DFT results

Q: What does ωB97M-V/SMD//B3LYP-D4 give for In–N oxidation by Br2(aq) in InN modeled as the In(OH)2(H2O)-NH2 cluster (3 extra explicit H2O, [etchant] = 1 M, multistep oxidation pathway) (remark: this method missed its lab check; rough, as its top isn't a saddle; the metal has fewer neighbors than in many solids, so may react far more easily than its film; the metal may hold too few waters; ωB97M-V's barriers on metals are below measured ones)?
A: The ΔG‡ at 25 °C (maximum rise in G from the reactants or any prior minimum) is 65.7 kJ/mol and the log₁₀(k_TST/s⁻¹) per bond (25 °C, [etchant] = 1 M) is 1.3.

Q: What does transition-state theory on rev-vdW-DF2//r²SCAN+rVV10 give for the reaction O-H* + SiH3(NEt2) → O-SiH3* + HNEt2 (first ligand exchange) on OH-terminated amorphous SiO2 (4.1 OH/nm²) (1.45 nm² supercell) (remark: r2SCAN+rVV10 missed its lab check on barriers; one patch of a glass that a learned potential made; the products lie above the transition state)?
A: The log10 of the rate constant in s⁻¹ from an intermediate at 100 °C is 6.1, the log10 of the rate constant in s⁻¹ from an intermediate at 200 °C is 7.3, the log10 of the rate constant in s⁻¹ from an intermediate at 300 °C is 8.2 and the log10 of the rate constant in s⁻¹ from an intermediate at 400 °C is 8.7.

Task: estimate the ωB97M-V//ωB97X-D3(BJ) result for gaseous VOF2⁻ (triplet, anion of: difluorooxovanadium) (remark: the singlet is spin-contaminated, so the true gap may differ much).
Answer: E(singlet) − E(triplet) 0.25 eV

Task: estimate the DD-PBE0 result for the peroxide state of self-trapped holes (charge +2) in amorphous Ga-Zn oxide with cation ratio Ga:Zn = 2:1 (on atoms within a few Å of an O site at the VBM, initially bonded to Ga (1.82 Å), Zn (1.90 Å) and Zn (1.93 Å), E_F at the CBM, relative to the pristine film) (remark: a learned potential made the glass; not checked against measurements, and a related check on crystals missed; one site in one model).
Answer: formation energy in charge state +2 6.25 eV

Task: estimate the scalar-relativistic Hartree-Fock result for an isolated pair of neutral K and Os atoms (lowest electronic state found, relative to the separate atoms) (remark: not checked against measurements; lacks spin-orbit coupling, which matters here).
Answer: energy relative to the separated atoms at R = 1 Å 147.8 eV, energy relative to the separated atoms at R = 1.1 Å 95.78 eV, energy relative to the separated atoms at R = 1.2 Å 63.66 eV, energy relative to the separated atoms at R = 1.3 Å 43.09 eV, energy relative to the separated atoms at R = 1.4 Å 29.38 eV and energy relative to the separated atoms at R = 1.5 Å 20.09 eV

Task: estimate the PBE0-D3(BJ)/SMD//B3LYP-D4 result for the aqueous reaction H2O + H6N2O2Si2 (SMILES O[Si]1(O)N[SiH2]N1) → Si(OH)3(NHSiH2NH2) (1 M undissociated species in pure water, implicit solvent only) (remark: checked against only a few measurements).
Answer: ΔG at 25 °C -90.3 kJ/mol

Q: What does optB88-vdW//rev-vdW-DF2 give for the elementary step SiClI* + * → SiCl* + I* on CoSi2(111) with Si termination (remark: the same calculation in rev-vdW-DF2 missed its lab check; the saddle has no imaginary mode on a rigid slab)?
A: The transition-state energy relative to the adsorbed reactant is 0.30 eV.

Task: estimate the transition-state theory on HSE06-D3(BJ)//r²SCAN+rVV10 result for (cyclopentadienyl)tris(dimethylamido)hafnium adsorbed on a full inhibitor layer of butylamine (bound by BuNH2 → C4H11N*; 1.7 per nm²) on a-Si3N4 with 4.3 NH2/nm² and 4.3 NH/nm² (surface cell area 1.16 nm²) (remark: not checked against measurements; one patch of a glass that a learned potential made; the slab has a lower form; with estimated vibrations).
Answer: Arrhenius parameter E_a of molecular desorption at 250 °C 0.98 eV, log10 k_des (k_des in s⁻¹) for desorption of the intact molecule at 150 °C 7.4, log10 k_des (k_des in s⁻¹) for desorption of the intact molecule at 250 °C 9.6 and log10 k_des (k_des in s⁻¹) for desorption of the intact molecule at 350 °C 11.1

Q: What does r²SCAN-D4//ωB97X-D3(BJ) give for the gas-phase dissociative electron attachment e⁻ + Mo(MeCp)(CO)(NO) → Mo(MeCp)(CO)⁻ + NO (remark: not checked against measurements; a ground state's spin is unsure)?
A: The thermochemical reaction threshold ΔE(0 K) is 2.87 eV.

Q: What does r²SCAN+rVV10 give for Ru on Hf's site in free-standing monolayer 1T-HfS2 (remark: such values missed their lab check)?
A: The E(−1/−2) - E_VBM is 1.46 eV, the E_CBM - E(−1/−2) is 0.16 eV and the ε(-1/-2) vs. vacuum is -5.25 eV.

Q: What does ωB97X-D3(BJ) give for the transition state of the gas-phase ligand exchange Rh(CH2CHCH2)(CO)2 + SiH2Cl2 → RhCl(CO)2 + SiH2ClCH2CHCH2 (singlet path, step 1 of 2)?
A: The unsigned imaginary frequency ν_i is 106 1/cm, the length of the extra rhodium-silicon bond connecting the two reaction partners is 2.60 Å, the MBO(Rh–Si) for the additional bond between reactants 1 and 2 is 0.41 and the net charge of the first reactant fragment from Hirshfeld population analysis is 0.20 e.

Q: What does DD-RSH-CAM + a hydrogenic model with r²SCAN's band mass give for a Hf-for-Al substitution (HfAl) in AlIn3As4 in P-43m, no. 215 (atomically ordered alloy) (remark: spin-orbit coupling matters here, and is left out; less sure for a partly filled d or f shell; this method missed its lab check)?
A: The E(+1/0) - E_VBM is 1.15 eV and the donor ionization energy (+1/0) is 0.00 eV.

Q: What does ωB97M-V/C-PCM//B3LYP-D4 give for the aqueous cleavage of the Si-O bond of Si(OH)2-O in the ring Si(OH)2O(SiH2O)3 (a cluster model of SiO2) by F⁻ (3 further explicit waters, etchant at 1 mol/L, associative path) (remark: this method missed its lab check)?
A: The reactant-complex free energy at 25 °C, referenced to the free reactants is 9.0 kJ/mol, the G_rel of the 1st TS (forming Si–F bond, 25 °C, zero at separated reactants) is 27.4 kJ/mol, the Gibbs free energy of the intermediate (adduct) relative to the separated reactants at 25 °C is 23.4 kJ/mol, the free energy of the second transition state (Si–O bond breaking) relative to the isolated reactants at 25 °C is 52.7 kJ/mol and the Gibbs free energy change from the separated reactants to the product complex at 25 °C is 25.6 kJ/mol.

Task: estimate the RPBE//r²SCAN+rVV10 result for the reaction MoCl5 → MoCl4* + Cl* (dissociative adsorption) on uncovered Ti(0001) surface (1.19 nm² supercell) (remark: r2SCAN+rVV10 missed its lab check on barriers; its electronic state is in doubt; r2SCAN+rVV10's magnetism here may be an artefact).
Answer: ΔE‡ (from the adsorbed state) 0.06 eV, ΔE‡ measured from the infinitely separated reactants -6.46 eV and reverse reaction barrier 1.66 eV

Q: What does rev-vdW-DF2 give for SiBr4 adsorbed on bare Rh(111) (coverage 1.01 per nm², intact) (remark: at best metastable, as a reacted form is lower in r2SCAN+rVV10)?
A: The min. d(Br–Rh), adsorbate Br to surface Rh is 2.62 Å.

Q: What does r²SCAN+rVV10 give for an unsupported (100) slab of rutile TiO2 (space group P42/mnm) containing 3 cation layers (no adsorbates) (remark: not checked against measurements)?
A: The interlayer spacing between cation layers 1 and 2 (numbered from the surface, averaged over both faces) is 2.248 Å.

Task: estimate the CCSD(T)//ωB97X-D3(BJ) result for the gas-phase dissociative electron attachment e⁻ + Mg(OH)(OMe) → Mg(OH) + OCH3⁻ (remark: not checked against measurements).
Answer: thermochemical reaction threshold ΔE(0 K) 2.62 eV

Task: estimate the rev-vdW-DF2 result for the ruthenium (10-15) surface with adsorbed CO (supercell area of 1.35 nm²) (remark: the surface itself rearranges).
Answer: work function at a coverage of 16.2 per nm² 6.45 eV and average QTAIM (Bader) charge per adsorbate at 16.2 nm⁻² -0.31 e

Q: What does ωB97M-V/SMD//B3LYP-D4 give for the aqueous cleavage of the Si-O bond of Si(OSiH3)2Cl-OSiH3 (a cluster model of SiO2) by HF (3 further explicit waters, etchant at 1 mol/L, associative path) (remark: this method missed its lab check; a structure keeps a stray imaginary mode)?
A: The relative electronic energy of the second intermediate (adduct, separated reactants set to zero) is -27.0 kJ/mol.

Task: estimate the harmonic transition-state theory on RPBE//rev-vdW-DF2 result for the loss of one O atom from adsorbed CH2CO to the W(110) surface, leaving CH2C* and O*.
Answer: log10 of the rate constant of the forward reaction in s⁻¹ at 200 °C 10.2, log10 of the rate constant of the forward reaction in s⁻¹ at 300 °C 10.8, log10 of the rate constant of the forward reaction in s⁻¹ at 400 °C 11.3, log10 of the reverse reaction rate per site in s⁻¹ at unit coverages and 300 °C -3.5 and log10 of the reactive uptake coefficient per gas-surface collision at T = 300 °C 0.0

Q: What does HSE06 give for a Re-for-Hf substitution (ReHf) in monoclinic HfO2 (total spin moment of 1 μB in the +2 charge state and 2 μB in the +1 charge state) (remark: the host also self-traps holes; such energies were too low in their lab check)?
A: The vertical photoluminescence energy for hole capture at charge +1 is 0.90 eV and the vertical optical transition energy for hole ionization at q = +2 is 2.86 eV.

Task: estimate the RPBE//rev-vdW-DF2 result for the dissociation of N(CH3)2* into CH3NCH2* and H* on N-terminated ε-TaN(10-11) (remark: not checked against measurements).
Answer: surface reaction energy ΔE, each adsorbate in its own cell -0.79 eV

Task: estimate the LAK + defect scattering theory result for C on Si's site in Zr2Si in I4/mcm (remark: not checked against measurements).
Answer: Δρ_0,avg/c in the dilute limit 8.10 μΩ cm per at.%

Q: What does r²SCAN give for layered hexagonal (held flat) Ga0.75Sc0.25N with B on 4.17% of the cation sites (stress-free, one quasi-random Ga34Sc12B2N48 cell) (remark: not checked against measurements)?
A: The energy above the wurtzite phase is 259.1 meV per formula unit.

Task: estimate the transition-state theory on r²SCAN+rVV10 result for one H2 molecule in x = 1.5 composition of a-SiOₓ modeled by Si44O66 (remark: not checked against measurements; the glass is a bond-switching model; uncertain by an order of magnitude or more; a real film may be far more permeable).
Answer: log10 permeability in mol/(m s Pa) at 25 °C (dilute-gas limit, median of 5 cells) -19.3, log10 permeability in mol/(m s Pa) at 200 °C (dilute-gas limit, median of 5 cells) -16.9, log10 permeability in mol/(m s Pa) at 400 °C (dilute-gas limit, median of 5 cells) -15.7 and log10 permeability in mol/(m s Pa) at 900 °C (dilute-gas limit, median of 5 cells) -14.3

Q: What does CCSD(T)//ωB97X-D3(BJ) give for the dissociation of MoO(OH) into Mo(OH) and O in the gas phase (remark: not checked against measurements; some of this molecule's thresholds have a large triples correction)?
A: The 0 K bond dissociation energy is 6.78 eV.

Task: estimate the PBEsol + Kubo-Greenwood result for anti-site disordering in Al3Ni5 in Cmmm, no. 65 (chemical long-range order 0.76 on a scale from 0 for random to 1 for ordered, stationary atoms, mean over directions) (remark: not checked against measurements; a cell changed shape, which a film might not allow).
Answer: ρ_res 79.3 μΩ cm

Q: What does ωB97M-V//PBE0-D3(BJ) give for the gas-phase reaction Se(OH) → Se + OH (remark: not checked against measurements)?
A: The reaction enthalpy for bond cleavage at 298 K is 273.3 kJ/mol, the Gibbs free energy of reaction at 298 K and 1 bar is 241 kJ/mol, the Gibbs free energy of reaction at 500 K and 1 bar is 219 kJ/mol and the Gibbs free energy of reaction at 700 K and 1 bar is 196 kJ/mol.

Task: estimate the harmonic transition-state theory on optB88-vdW//rev-vdW-DF2 result for the surface reaction MoOCl4(ads) + H(ads) → MoOCl3(ads) + HCl(ads) on Mo(110) bearing 10.7 preadsorbed H per nm² (supercell area of 1.12 nm²) (remark: the same calculation in rev-vdW-DF2 missed its lab check on clean surfaces' barriers; an adsorbed state may be short-lived; it may split as it lands; the layer rearranges into a higher form than its reference, and a lower one may exist; only an estimate, as no saddle converged; may be too fast, as any rise to the separated fragments isn't counted).
Answer: log10 of the forward rate constant in site⁻¹ s⁻¹ at 200 °C and unit coverages -6.8, log10 of the forward rate constant in site⁻¹ s⁻¹ at 300 °C and unit coverages -2.9 and log10 of the forward rate constant in site⁻¹ s⁻¹ at 400 °C and unit coverages -0.1

Task: estimate the HSE06 result for polar orthorhombic (Pca21) ZrO2 with La on 6.25% of the cation sites and compensating vacancies on 1.56% of the O sites, with the dopants filling adjacent cation planes in turn, normal to the polar phase's c axis (stress-free, Zr30La2O63 cell, single domain, axis 1 the long one and 3 along the polarization as counted from fluorite) (remark: not checked against measurements).
Answer: elastic stiffness constant C11 315 GPa, elastic stiffness constant C22 374 GPa, elastic stiffness constant C33 364 GPa, elastic stiffness constant C23 119 GPa, elastic stiffness constant C13 95 GPa and elastic stiffness constant C12 124 GPa

Q: What does r²SCAN+rVV10 give for the reaction Si-CH3 + H2 → Si-H + CH4 of one molecule with one Si-CH3 bond in OSG (SiCOH) with two methyl groups per three Si atoms (modeled as Si27C18O45H54) (one site picked for a low-lying TS, d(Si–C) = 1.84 Å, attacked Si bound to 3 O + 1 C, leaving C to 3 H + 1 Si, ∠Si–C–X = 110°, 111°, 112°) (remark: the glass is a bond-switching model; other bonds change too)?
A: The zero-point correction to E_TS, with the free gas and the empty glass as reference is 0.13 eV.

Task: estimate the LDA result for sphalerite-type Ga0.75Sc0.25N with In occupying 16.7% of the cation sublattice (zero stress, one Ga28Sc12In8N48 special quasirandom structure (SQS)) (remark: not checked against measurements).
Answer: lattice parameter a 4.621 Å